{"formula": "low-density amorphous structure of InGaZnO4 at 5.24 grams per cubic centimetre", "case": "O atom (bonded to 2 In and 2 Zn at 2.05 to 2.26 Å), defect-free, quenched sample 2", "xc": "HSE06 on r²SCAN geometries", "remark": "such values missed their lab check; a learned potential made the glass", "quadrupole coupling C_Q of ¹⁷O [MHz]": -3.75}
{"formula": "SiO2(101) (α-cristobalite, single SiOH: 4.9 nm⁻²)", "case": "N atom (in C6H6N; bonded to H and C, and to Si of the surface) of the adsorbed product of the step OH* + aniline → NHPh* + H2O, coverage 0.61 per nm²", "xc": "r²SCAN+rVV10", "remark": "the product may have lower forms", "bond length N-H [Å]": 1.01, "bond length N-C [Å]": 1.39, "bond length N-Si (to the surface) [Å]": 1.71, "height above the adsorbate-free surface's top heavy atom [Å]": 0.1}